| Crystal | Case | Functional | Remark | Result |
|---|---|---|---|---|
| hydroxylated α-Al2O3(0001) surface (15.3 bridging OH nm⁻²) | reaction O-H* + InMe3 → O-InMe2* + CH4 (first ligand exchange), A = 1.37 nm² per surface cell | r²SCAN+rVV10 | - | transition-state interatomic distance of the H–C bond made in the reaction 1.48 angstrom; transition-state interatomic distance of the In–O bond made in the reaction 2.32 angstrom; TS bond length of the O–H bond that is cleaved 1.18 angstrom; TS bond length of the In–C bond that is cleaved 2.47 angstrom; lower bound on the TS imaginary frequency 1183 cm^-1 |
| bare Ru(0001) | reaction C5H5* + H* → CpH (ligand's removal by adsorbed hydrogen; following CpH → C5H5* + H*), 1.01 nm² cell | r²SCAN+rVV10 | - | transition-state interatomic distance of the H–C bond made in the reaction 1.39 angstrom; length of the shortest of 3 scissile H–Ru bonds in the TS geometry 1.72 angstrom; TS bond length r(H–Ru), longest of 3 bonds broken in the reaction 3.31 angstrom; length of the shortest of 6 scissile C–Ru bonds in the TS geometry 2.13 angstrom; TS bond length r(C–Ru), longest of 6 bonds broken in the reaction 2.77 angstrom; lower bound on the TS imaginary frequency 716 cm^-1 |
| hydroxylated m-ZrO2(001) (7.5 bridging OH nm⁻²) | reaction O-H* + AlMe2Cl → O-AlMeCl* + CH4 (first ligand exchange), A = 1.07 nm² per surface cell | r²SCAN+rVV10 | - | transition-state interatomic distance of the H–C bond made in the reaction 1.29 angstrom; transition-state interatomic distance of the Al–O bond made in the reaction 1.76 angstrom; TS bond length of the O–H bond that is cleaved 1.37 angstrom; TS bond length of the Al–C bond that is cleaved 2.14 angstrom; lower bound on the TS imaginary frequency 789 cm^-1 |
| GaN(10-10) surface with every top-layer Ga capped by one NH2 and every top-layer N capped by one H | reaction N-H* + GaMe3 → N-GaMe2* + CH4 (first ligand exchange), A = 0.99 nm² per surface cell | r²SCAN+rVV10 | - | transition-state interatomic distance of the H–C bond made in the reaction 1.42 angstrom; transition-state interatomic distance of the Ga–N bond made in the reaction 1.93 angstrom; TS bond length of the N–H bond that is cleaved 1.34 angstrom; TS bond length of the Ga–C bond that is cleaved 2.24 angstrom; lower bound on the TS imaginary frequency 1201 cm^-1 |
| amorphous Ta2O5 surface bearing 4.7 OH groups per nm² | reaction O-H* + RuCp2 → O-Ru(C5H5)* + CpH (RuCp2 = bis(cyclopentadienyl)ruthenium), A = 1.27 nm² per cell | r²SCAN+rVV10 | one patch of a glass that a learned potential made; the slab has a lower form | d_TS(H–C) of the bond formed in the reaction 1.11 angstrom; d_TS(Ru–O) of the bond formed in the reaction 2.96 angstrom; d_TS(O–H) of the bond cleaved in the reaction 2.07 angstrom; Ru-C interatomic distance at the TS geometry (min. of 5 bonds broken in the reaction) 2.19 angstrom; longest ruthenium–carbon distance in the transition state among the 5 such bonds broken in the reaction 2.43 angstrom; lower bound on the imaginary frequency of the transition state 70 cm^-1 |
| β-Si3N4(0001) surface with 6.0 NH2/nm² and 6.0 NH/nm² | reaction N-H* + SiMe2(NMe2)2 → N-SiMe(NMe2)2* + CH4 (first ligand exchange), A = 1.50 nm² per surface cell | r²SCAN+rVV10 | - | transition-state interatomic distance of the H–C bond made in the reaction 1.65 angstrom; transition-state interatomic distance of the Si–N bond made in the reaction 1.90 angstrom; TS bond length of the N–H bond that is cleaved 1.11 angstrom; TS bond length of the Si–C bond that is cleaved 2.58 angstrom; lower bound on the TS imaginary frequency 575 cm^-1 |
| pristine Cu(111) | reaction C2H5* + H2O → C2H6 + OH* at a full inhibitor layer of iodoethane (bound by EtI → C2H5* + I*; 2.7 per nm²), A = 1.48 nm² per cell | r²SCAN+rVV10 | - | d_TS(H–C) of the bond formed in the reaction 1.54 angstrom; d_TS(O–H) of the bond cleaved in the reaction 1.12 angstrom; C-Cu interatomic distance at the TS geometry (min. of 3 bonds broken in the reaction) 2.21 angstrom; longest carbon–copper distance in the transition state among the 3 such bonds broken in the reaction 3.14 angstrom; lower bound on the imaginary frequency of the transition state 693 cm^-1; ZPE correction to the transition-state energy, relative to the separated reactants -0.03 eV |
| hydroxylated wurtzite ZnO(0001) (5.6 bridging OH nm⁻²) | reaction O-InMe2* + H2O → O-InMe(OH)* + CH4 (co-reactant's ligand exchange; following O-H* + InMe3 → O-InMe2* + CH4; the grafted In is bonded to one O and one OH of the surface), A = 1.08 nm² per surface cell | r²SCAN+rVV10 | the polar slab has an unscreened field | transition-state interatomic distance of the H–C bond made in the reaction 1.34 angstrom; transition-state interatomic distance of the In–O bond made in the reaction 3.38 angstrom; TS bond length of the O–H bond that is cleaved 1.32 angstrom; TS bond length of the In–C bond that is cleaved 2.48 angstrom; lower bound on the TS imaginary frequency 1097 cm^-1 |
| alpha-cristobalite SiO2 (101) surface, single silanol coverage 4.9 /nm² | reaction O-SiMe2(NMe2)* + H → O-SiMe(NMe2)* + CH4 (ligand's removal by a hydrogen atom; following O-H* + SiMe2(NMe2)2 → O-SiMe2(NMe2)* + HNMe2; the grafted Si is bonded to one O of the surface), A = 1.63 nm² per surface cell | r²SCAN+rVV10 | - | transition-state interatomic distance of the H–C bond made in the reaction 1.45 angstrom; TS bond length of the Si–C bond that is cleaved 2.18 angstrom; lower bound on the TS imaginary frequency 1211 cm^-1 |
| otherwise clean GaAs(001)-c(4×4)α | reaction AsH3(g) + CH3* → AsH2* + CH4(g) (exchange with a surface group; the molecule's H atom bonds to the surface group's C atom, and the rest of the molecule stays on the surface) at a surface Ga atom, a neighbouring As bears H, the dimer is the middle one of its block, 1.28 nm² cell | r²SCAN+rVV10 | - | transition-state interatomic distance of the H–C bond made in the reaction 1.38 angstrom; TS bond length of the As–H bond that is cleaved 1.89 angstrom; TS bond length of the Ga–C bond that is cleaved 2.19 angstrom; lower bound on the TS imaginary frequency 1131 cm^-1 |
| m-HfO2(-111) surface with mixed hydroxylation, 2.3 bridging and 2.3 terminal OH per nm² | reaction O-H* + GaEt3 → O-GaEt2* + C2H6 (first ligand exchange), A = 1.31 nm² per surface cell | r²SCAN+rVV10 | other bonds change too | transition-state interatomic distance of the H–C bond made in the reaction 1.44 angstrom; transition-state interatomic distance of the Ga–O bond made in the reaction 1.92 angstrom; TS bond length of the O–H bond that is cleaved 1.22 angstrom; TS bond length of the Ga–C bond that is cleaved 2.23 angstrom; lower bound on the TS imaginary frequency 1000 cm^-1 |
| otherwise H-covered 4H-SiC(0001) with bilayer steps | reaction SiH3* → SiH2* + H* (decomposition of an adsorbed fragment; the group's H moves to a surface C atom that is two bonds from its site) at two neighbouring atoms of a step's edge (C-SiH3 and bare C), 2.62 nm² cell | r²SCAN+rVV10 | - | transition-state interatomic distance of the H–C bond made in the reaction 1.58 angstrom; TS bond length of the Si–H bond that is cleaved 1.75 angstrom; lower bound on the TS imaginary frequency 1490 cm^-1 |
| amorphous Si2N2O (1.7 NH2/nm², 3.4 OH/nm², 3.4 NH/nm²) | reaction O-H* + Ru(EtCp)2 → O-Ru(EtCp)* + EtCpH (Ru(EtCp)2 = bis(ethylcyclopentadienyl)ruthenium), A = 1.18 nm² per cell | r²SCAN+rVV10 | one patch of a glass that a learned potential made; the slab has a lower form | d_TS(H–C) of the bond formed in the reaction 1.18 angstrom; d_TS(Ru–O) of the bond formed in the reaction 2.80 angstrom; d_TS(O–H) of the bond cleaved in the reaction 1.59 angstrom; lower bound on the imaginary frequency of the transition state 316 cm^-1 |